DFT results

compound & symmetry & system & method & remark & calculated band gap [eV] \\
\hline
silver copper selenide Ag3CuSe2 & R32 & - & DFT-LDA & - & 0.00 \\
intermetallic YScAu2Cd2 & P4/mmm & biaxial ε∥ = -3%, (110) plane & SCAN & - & 0.00 \\
beryllium silver lead selenide BeAg2PbSe4 & I-4 & - & r2SCAN meta-GGA & doubtful: the gap is so narrow that the bands may be crossed or inverted & 0.11 \\
sodium aluminum cobalt oxide Na2AlCoO4 & P2/m & - & HSE06 hybrid DFT & - & 4.24 \\